reaction AlH2(iPr-amd)* → AlH(iPr-amd)* + H* on Al-terminated NiAl(100), iPr-amd: N,N'-diisopropylacetamidinate
functional: harmonic transition-state theory on RPBE//rev-vdW-DF2
remark: the barrier may be far too high, as the path may not begin at the reactant's lowest pose
log10 k_fwd (s⁻¹) at 200 °C: 8.7
log10 k_fwd (s⁻¹) at 300 °C: 9.5
log10 k_fwd (s⁻¹) at 400 °C: 10.1
log₁₀(k_−1/s⁻¹), reverse step, per site with θ = 1 for each reacting adsorbate, T = 300 °C: 6.9
log₁₀ of the surface reaction probability per collision from the gas phase at 300 °C: -4.2

Langmuir–Hinshelwood step TaF5* + Al* → TaF4* + AlF* on Al-precovered (17.2 Al per nm²), Al-terminated Al3Ta(110), A = 1.4 nm²
functional: harmonic transition-state theory on rev-vdW-DF2
remark: this method missed its lab check on clean surfaces' barriers; the barrier may be too low, as DFT didn't follow the whole path; a lower minimum lies just before the saddle; DFT didn't follow the whole path; may be too fast, as any rise to the separated fragments isn't counted
log10 of the forward rate constant in site⁻¹ s⁻¹ at 200 °C and unit coverages: 8.3
log10 of the forward rate constant in site⁻¹ s⁻¹ at 300 °C and unit coverages: 8.9
log10 of the forward rate constant in site⁻¹ s⁻¹ at 400 °C and unit coverages: 9.4

the reaction Mo(C6H6)2* → Mo(cyclo[CCHCHCHCHCH])(C6H6)* + H* on Mo(321) precovered with 10.8 O per nm², 1.67 nm² cell
functional: harmonic transition-state theory on rev-vdW-DF2
remark: this method missed its lab check on clean surfaces' barriers; includes a transfer of charge that depends on the cell, and is probably overstated; an adsorbed state may be short-lived; it may split as it lands; may be too fast, as any rise to the separated fragments isn't counted
log10 k_fwd (s⁻¹) at 200 °C: 5.6
log10 k_fwd (s⁻¹) at 300 °C: 6.8
log10 k_fwd (s⁻¹) at 400 °C: 7.6

the reaction TiO(CH3CH(CH3)O)2* → Ti(CH3CH(CH3)O)2* + O* on N/Ti-terminated TiN(100)
functional: harmonic transition-state theory on optB88-vdW//rev-vdW-DF2
remark: the same calculation in rev-vdW-DF2 missed its lab check on barriers
log10 k_fwd (s⁻¹) at 200 °C: -13.7
log10 k_fwd (s⁻¹) at 300 °C: -9.0
log10 k_fwd (s⁻¹) at 400 °C: -5.6
log₁₀(k_−1/s⁻¹), reverse step, per site with θ = 1 for each reacting adsorbate, T = 300 °C: 5.8

Rh(hfac)(CO)2* → Rh(CF3C(O)CC(CF3)O)(CO)2* + H* on Rh(211) + 5.6 CH3/nm², 1.78 nm² cell, hfac: hexafluoroacetylacetonate
functional: harmonic transition-state theory on RPBE//rev-vdW-DF2
remark: may be too fast, as any rise to the separated fragments isn't counted; the reactant is unbound in this method, so this means little
log10 k_fwd (s⁻¹) at 200 °C: -3.2
log10 k_fwd (s⁻¹) at 300 °C: -0.5
log10 k_fwd (s⁻¹) at 400 °C: 1.4

the reaction BF3* → BF2* + F* on Ir(100)
functional: harmonic transition-state theory on RPBE//rev-vdW-DF2
log10 k_fwd (s⁻¹) at 200 °C: 1.3
log10 k_fwd (s⁻¹) at 300 °C: 3.0
log10 k_fwd (s⁻¹) at 400 °C: 4.3
log₁₀(k_−1/s⁻¹), reverse step, per site with θ = 1 for each reacting adsorbate, T = 300 °C: 10.6
log₁₀ of the surface reaction probability per collision from the gas phase at 300 °C: -12.5

splitting of surface-bound NiCl2 into surface-bound NiCl and Cl on the Ni/Si-terminated (111) face of NiSi already carrying 5.2 CH3 adsorbates per square nanometer, A = 1.16 nm²
functional: harmonic transition-state theory on optB88-vdW//rev-vdW-DF2
remark: the same calculation in rev-vdW-DF2 missed its lab check on clean surfaces' barriers; the layer rearranges into a higher form than its reference, and a lower one may exist; it may split as it lands; the barrier may be too high, as the path starts above the reactants' lowest state
log10 k_fwd (s⁻¹) at 200 °C: 6.7
log10 k_fwd (s⁻¹) at 300 °C: 7.7
log10 k_fwd (s⁻¹) at 400 °C: 8.4

surface reaction SiF4* → SiF3* + F* over Si-terminated Mo3Si(110) with a preadsorbed F density of 14.8 per nm², A = 1.35 nm²
functional: harmonic transition-state theory on r2SCAN+rVV10//rev-vdW-DF2
remark: the same calculation in rev-vdW-DF2 missed its lab check on clean surfaces' barriers; the surface itself rearranges; the layer rearranges into a lower form than its reference; the layer has a lower arrangement that the search missed; the barrier may be too high, as the path starts above the reactants' lowest state; counts from the reactant's rearranged layer; the top may be too high, as its layer is in a higher form than the reactant's; may include a further rebuilding of the surface
log10 k_fwd (s⁻¹) at 200 °C: -14.8
log10 k_fwd (s⁻¹) at 300 °C: -10.4
log10 k_fwd (s⁻¹) at 400 °C: -7.2

reaction SiH4* + I* -> SiH3* + HI* on silicon-terminated TaSi2(10-12) precovered with 6.5 I/nm², A = 1.53 nm²
functional: harmonic transition-state theory on optB88-vdW//rev-vdW-DF2
remark: the same calculation in rev-vdW-DF2 missed its lab check on clean surfaces' barriers; the surface itself rearranges; an adsorbed state may be short-lived; the barrier may be far too high, as the path may not begin at the reactant's lowest pose; the search may have missed a lower arrangement of the layer
log10 of the forward rate constant in site⁻¹ s⁻¹ at 200 °C and unit coverages: -5.0
log10 of the forward rate constant in site⁻¹ s⁻¹ at 300 °C and unit coverages: -2.3
log10 of the forward rate constant in site⁻¹ s⁻¹ at 400 °C and unit coverages: -0.5

the reaction Al(N(CH3)2)3I* → Al(N(CH3)2)3* + I* on Al-terminated D023-ZrAl3(110)
functional: harmonic transition-state theory on optB88-vdW//rev-vdW-DF2
remark: the same calculation in rev-vdW-DF2 missed its lab check on barriers
log10 k_fwd (s⁻¹) at 200 °C: 6.2
log10 k_fwd (s⁻¹) at 300 °C: 7.4
log10 k_fwd (s⁻¹) at 400 °C: 8.1
log₁₀(k_−1/s⁻¹), reverse step, per site with θ = 1 for each reacting adsorbate, T = 300 °C: 2.1

the reaction SiH2Cl2* → SiH2Cl* + Cl* on Si-terminated CoSi2(111) precovered with 1.3 iPr-amd per nm², 1.49 nm² cell, iPr-amd: N,N'-diisopropylacetamidinate
functional: harmonic transition-state theory on optB88-vdW//rev-vdW-DF2
remark: the same calculation in rev-vdW-DF2 missed its lab check on clean surfaces' barriers
log10 k_fwd (s⁻¹) at 200 °C: 1.7
log10 k_fwd (s⁻¹) at 300 °C: 3.5
log10 k_fwd (s⁻¹) at 400 °C: 4.7
log₁₀(k_−1/s⁻¹), reverse step, per site with θ = 1 for each reacting adsorbate, T = 300 °C: -2.2
log10 γ (reaction probability per gas-phase collision with the surface, no blocking by the layer, 300 °C): -8.1

surface reaction CH3N(CH2)CH2* → CH3NCH2* + CH2* on θ-phase CuAl2(101) (Al/Cu termination)
functional: harmonic transition-state theory on RPBE//rev-vdW-DF2
log10 k_fwd (s⁻¹) at 200 °C: 1.6
log10 k_fwd (s⁻¹) at 300 °C: 3.7
log10 k_fwd (s⁻¹) at 400 °C: 5.2
log₁₀(k_−1/s⁻¹), reverse step, per site with θ = 1 for each reacting adsorbate, T = 300 °C: 0.4